First-principles data

Within transition-state theory on ωB97M-V//r²SCAN+rVV10, the reaction Mo(MeCp)(CO)2(NO) → Mo(MeCp)(CO)(NO)* + CO (Mo(MeCp)(CO)2(NO) = dicarbonyl(methylcyclopentadienyl)(nitrosyl)molybdenum) at a full inhibitor layer of acetic acid (bound by AcOH + OH* → C2H3O2* + H2O; 3.4 per nm²), less one molecule per cell, on amorphous SiO₂ with 4.1 OH/nm² (A = 1.45 nm², P = 10 Pa) (remark: not checked against measurements; an unconfirmed saddle; one patch of a glass that a learned potential made; the slab has a lower form; with estimated vibrations) is found to have a log10 of the net rate per site in s⁻¹ at 150 °C, ignoring competing reactions of -12.9, a log10 of the net rate per site in s⁻¹ at 250 °C, ignoring competing reactions of -10.8 and a log10 of the net rate per site in s⁻¹ at 350 °C, ignoring competing reactions of -9.4.